First-principles data

With r2SCAN+rVV10, we obtain for Cu2SO4 (Fddd) a C11 of 54.2 GPa, a C12 of 73.7 GPa, a C13 of 40.2 GPa, a C22 of 380 GPa, a C23 of 72.7 GPa and a C33 of 62.1 GPa.
Calculations on Ti4PtN2 (#63) with r²SCAN yield an electronic density of states N(EF) with SO coupling of 0.56 per eV per atom and a cohesion energy calculated with SO coupling of 6.24 eV atom⁻¹.
Calculations on CuNiSbSe3 (#19) with r²SCAN yield a per-atom electron population of the occupied Cu(3d) states of 9.7, a copper 3d band centre (filled states only, valence band top at zero) of -2.17 eV, a per-atom electron population of the occupied Ni(3d) states of 8.8, a nickel 3d band centre (filled states only, valence band top at zero) of -1.65 eV, a per-atom electron population of the occupied Sb(5s) states of 1.9 and an antimony 5s band centre (filled states only, valence band top at zero) of -8.85 eV.
Calculations on SiTeCl (C2/m) with r2SCAN+rVV10 yield a mh at 9° to the (100) plane normal of 0.62 m₀, a mh* (9° from c) of 1.0 m₀ and a hole effective mass along [010] of 2.3 m₀.
With r²SCAN, we obtain for Sc2CoPtGa4 (#38) a Co-projected spin moment magnitude from a calculation with spin-orbit coupling of 0.53 μ_B.
With r²SCAN, we obtain for Na3OsN3 (#63) an E_form of -0.27 eV atom⁻¹.
Calculations on YSn (#63) with r²SCAN yield a mean Bader basin volume V_Bader of Y of 18.2 Å³ and a mean Bader basin volume V_Bader of Sn of 36.9 Å³.
With r²SCAN, we obtain for TaV2Si6 (C222) a shortest Si–Si distance of 2.45 Å, a nearest-neighbour V–Si distance of 2.49 Å and a nearest-neighbour Ta–Si distance of 2.59 Å.
Calculations on CrB-type ThCo with r²SCAN yield an ε2^inter(3 eV) of 20 and an ε2^inter(5 eV) of 11.
With r2SCAN shifted to the HSE06 gap, we obtain for TiIrO4 (#7) a refractive index at 589 nm for light polarized at 35° to b of 1.92, a n(589 nm) at 41° from c of 2.20 and a refractive index at 589 nm for light polarized at 56° to a of 2.84.
Calculations on RuCuZnGa (#47) with r²SCAN yield a plasma frequency ωp of 5.55 eV, a root-mean-square Fermi velocity of 6.61 ×10⁵ m/s, a ρ0λ product of 11.3 ×10⁻¹⁶ Ω m², a min. plasma freq. of 4.78 eV, a largest principal plasma frequency of 6.18 eV and a resistivity–mean free path product along the best axis of 9.80 ×10⁻¹⁶ Ω m².
With r2SCAN+rVV10, we obtain for Fr2N2Br (#12) an E_form of -0.91 eV atom⁻¹.
Calculations on HfCu2Zn3 (P63/mmc) with r²SCAN yield a ρλ product along the least favorable axis of 19.4 ×10⁻¹⁶ Ω m².
With r2SCAN+U, we obtain for La2MgMoO6 (P21/c) a Pugh's ductility index (B/G) of 2.17, a longitudinal sound velocity of 6.24 km/s, a transverse speed of sound of 3.34 km/s, an average speed of sound of 3.73 km/s, a characteristic Debye temperature Θ of 475 K and a minimum lattice thermal conductivity of 1.3 W/m-K.
Calculations on manganese titanate (#12) with r2SCAN+U yield a C46 of -2.6 GPa.
With r²SCAN, we obtain for Ag9In2Sn (#123) an electronic density of states N(EF) with SO coupling of 0.30 per eV per atom.
Calculations on Hf4C3As (P63/mmc) with r²SCAN yield a nearest-neighbour Hf–C distance of 2.26 Å and a nearest-neighbour Hf–As distance of 2.72 Å.
With r²SCAN, we obtain for CuAuSi (#69) a mean Bader basin volume V_Bader of Cu of 12.1 Å³, a mean Bader basin volume V_Bader of Au of 22.3 Å³ and a mean Bader basin volume V_Bader of Si of 13.0 Å³.
Calculations on La3RuGa3Ge2 (P-62m) with r²SCAN yield a density of states at the Fermi level of 0.43 per eV per atom.
With r²SCAN, we obtain for KB6 (Pm-3m) a PDOS(EF) of boron 2p orbitals per eV per atom of B of 0.19.
With r²SCAN, we obtain for YScCSe (#164) an electric field gradient Vzz at Se of 5.34 ×10²¹ V/m² and a Se quadrupolar asymmetry parameter ηQ of 0.00.
With r2SCAN+rVV10, we obtain for SbAsP2 (#8) an energy above the hull (EAH) of 69 meV atom⁻¹, an E_coh per atom of 3.17 eV atom⁻¹, a calculated density of 4.61 g/cm3 and a formation enthalpy with spin-orbit coupling of 0.066 eV atom⁻¹.
Calculations on Sr3Pd6As4P2 (#71) with r²SCAN yield a wavelength of the reflectance dip of 510 nm and a R at the reflectance dip of 37 %.
Calculations on Ag5Zn2Ga4 (#12) with r²SCAN yield a plasma frequency ωp of 5.75 eV, a root-mean-square Fermi velocity of 9.15 ×10⁵ m/s, a ρ0λ product of 14.6 ×10⁻¹⁶ Ω m², a min. plasma freq. of 5.22 eV, a largest principal plasma frequency of 6.22 eV and a resistivity–mean free path product along the best axis of 13.4 ×10⁻¹⁶ Ω m².